Calculations on a W_Ta center in TaNb2Rh3 (space group No. 123) (1/4 substitution) with optB88-vdW (remark: doubtful: it includes the strain energy of another functional's geometry) yield an energy of substitution of 0.6 eV. Calculations on the (100) surface of PbTi2O5 (space group Pmmn) (3.7 Å film) with GGA-PBEsol yield an ionization energy of 6.2 eV.